Computed values

unimolecular rate theory on r2SCAN-D4//PBE0-D3(BJ) run on gaseous Mo(PhEt)2, 10 Pa in 100 Pa of N2, PhEt: ethylbenzene (remark: the same calculation in ωB97M-V missed its lab check on main-group rates) finished: log10 of an upper bound on the total one-step unimolecular decomposition rate in s⁻¹ at 100 °C = -19.8, log10 of an upper bound on the total one-step unimolecular decomposition rate in s⁻¹ at 200 °C = -11.4, log10 of an upper bound on the total one-step unimolecular decomposition rate in s⁻¹ at 300 °C = -5.9, log10 of an upper bound on the total one-step unimolecular decomposition rate in s⁻¹ at 400 °C = -2.1, temperature for an upper-limit total one-step unimolecular decomposition rate of 0.01 s⁻¹ = 405 °C
LAK ΔSCF on r2SCAN geometries run on TiN(001)/m-HfO₂(010)/TiN(001) stack, Ti atom (bonded to 5 N at 2.05 to 2.15 Å and 1 O at 2.16 Å; bonded to the added O; in the electrode's outer plane) at interstitial O (2.1 Å into the monoclinic HfO2(010) from the electrode's outer plane) in a stack (remark: atoms' shifts narrowly missed their lab check; one small model of the interface; the stack has a lower, rebuilt form; includes a wider rearrangement of the stack; atoms move off their sites) finished: Ti 2p core-level shift (CLS) referenced to the same atom in the defect-free cell = -0.03 eV
r2SCAN run on Pd₂Si (P-62m), freestanding [0001]-oriented nanowire, 0.45 nm in diameter,, 4 atoms per unit cell, composition Pd₂Si₂, T = 300 K, transport along the wire axis (remark: not checked against measurements; partly reconstructed from the ideal cut; another spin state competes) finished: G_ball (ΔE_F = -0.2 eV) = 0.258 G₀, G_ball (ΔE_F = -0.1 eV) = 0.0066 G₀, G_ball (ΔE_F = +0.1 eV) = 0.0126 G₀, G_ball (ΔE_F = +0.2 eV) = 0.463 G₀
LAK on r2SCAN geometries run on amorphous In-Ga-O with In:Ga = 1:1, O atom (neighbours Ga at 1.90 Å (which has 4 O), Ga at 2.01 Å (5 O), Ga at 2.08 Å (6 O), In at 2.25 Å (6 O); 3.87 Å from the defect) at interstitial H (charge -1; as H on metal; nearest metals In at 1.9 Å, In at 2.3 Å, In at 2.7 Å, In at 3.2 Å and Ga at 3.4 Å) (remark: such values missed their lab check; a learned potential made the glass; usually not the lowest form at this charge; the sign means little, as η is near 1) finished: ¹⁷O QCC (C_Q) = 2.70 MHz, asymmetry parameter η of the electric field gradient tensor = 0.93
PBE0-D3(BJ) run on gaseous Pb(OMe)4 finished: dipole moment of the molecule, μ = 0.03 D, HOMO level = -7.80 eV, calculated H-L gap = 4.72 eV, zero-point vibrational energy = 432.0 kJ mol⁻¹, S⦵(298 K) = 532 J/(mol K), harmonic frequency of the mode with the highest IR intensity = 1075 1/cm
optB88-vdW//rev-vdW-DF2 run on SiH₃F* ⟶ SiH₂F* + H* at the Ni-terminated (100) facet of δ-phase Ni₂Si (lattice constants b < a < c) (remark: the same calculation in rev-vdW-DF2 missed its lab check; it probably has a faster way to split) finished: activation energy from the adsorbed reactant = 0.22 eV, E_TS relative to the gas-phase reactant = -1.42 eV
r2SCAN-D4//ωB97X-D3(BJ) run on electron-induced heterolytic cleavage SiOF₂ → SiF₂⁺ + O⁻ in the gas phase (remark: not checked against measurements) finished: 0 K thermochemical threshold energy = 14.37 eV
r2SCAN run on Si-doped antipolar orthorhombic Pbca HfO₂ with 6.25% of the cation sites occupied by Si, zero stress, one Hf₃₀Si₂O₆₄ special quasirandom structure (SQS) (remark: not checked against measurements) finished: energy above the polar orthorhombic phase (Pca2_1) = 19.9 meV per formula unit
a mean-field microkinetic model on rev-vdW-DF2 (worse than guessing on published processes) run on thermal ALD of RhSi on Si-terminated MnP-type RhSi(011) (axes b < a < c) from RhCp(CO)2, then SiHCl3, then H2, doses: 10 Pa for 2 s then 100 Pa for 10 s then 100 Pa for 10 s, with 5 s purges (remark: this model missed its lab check; the model has no sink for the precursor's carbon, so any that stays limits growth; some by-products' volatility is assumed; self-limited growth, off the film's composition) finished: net Rh atom uptake per ALD cycle at 300 °C = 2.4 atoms/nm², net Si atom uptake per ALD cycle at 300 °C = 1.6 atoms/nm², net Rh atom uptake per ALD cycle at 400 °C = 3.5 atoms/nm², net Si atom uptake per ALD cycle at 400 °C = 1.8 atoms/nm²
r2SCAN run on O vacancy occupied by a single H atom in a-InGaZnO₄, net charge -1, H bridging three Zn atoms at 1.78, 1.80 and 2.01 Å, minimum H–O separation 2.47 Å (remark: a learned potential made the glass; this method's wavenumbers just missed their lab check) finished: largest harmonic wavenumber of the hydrogen vibrations = 1295 1/cm, Bader atomic charge of H = -0.50 e
r2SCAN+rVV10 run on one Bi atom on a free-standing 1H-MoSe₂ sheet with a MoSe3 vacancy complex cut from the top side, three Se neighbours of the missing Mo being absent, at the saddle point for penetration through the sheet finished: z − z_mid, with z_mid the mid-plane of the sheet = -0.88 angstrom, QTAIM charge of Bi = 0.42 e, Hirshfeld magnetic moment of Bi = 0.07 μB, net magnetic moment (spin) = 1 μB, shortest Bi-Se distance = 2.72 angstrom, shortest Bi-Mo distance = 2.75 angstrom
HSE06-D3//r2SCAN+rVV10 run on GeCl₄ adsorbed on OH-terminated amorphous HfO₂ (6.7 OH nm⁻²), coverage 0.84 × 10¹⁴ cm⁻², molecular state (remark: not checked against measurements; one small patch, and a learned potential made the glass; at best metastable, as a reacted form is lower in r2SCAN+rVV10) finished: E_ads (negative for stable adsorption) = -1.44 eV
RPBE run on Co (Fm-3m), vacancy-trapped hydrogen, ferromagnetic state, H–Co coordination number 5 finished: q_Bader(H) = -0.25 e, volume of the H atom's Bader basin = 3.8 Å³, magnetic moment on the H atom = 0.02 μB, Δμ_tot relative to the defect-free crystal = -1.9 μB
LAK on r2SCAN geometries run on a-In–Ga–Zn–O with cation ratio In:Ga:Zn = 4:1:1, In atom (bonded to 6 O at 2.08 to 2.27 Å), no defects, quench #3 (remark: such values missed their lab check, which had only other elements; a learned potential made the glass) finished: ¹¹⁵In quadrupolar coupling constant C_Q = 91 MHz
scalar-relativistic PBE0 run on isolated neutral Rb–Tc atom pair, zero of energy at infinitely separated atoms, lowest electronic state obtained (remark: not checked against measurements) finished: E_int at R = 2.4 Å = 0.296 eV, E_int at R = 2.6 Å = -0.242 eV, E_int at R = 2.8 Å = -0.591 eV
ωB97M-V//ωB97X-D3(BJ) run on gas-phase elimination of an atomic bromine anion from SiBr₂I₂⁻ to leave SiBrI₂ (remark: not checked against measurements) finished: energy of dissociation at 0 K = 2.04 eV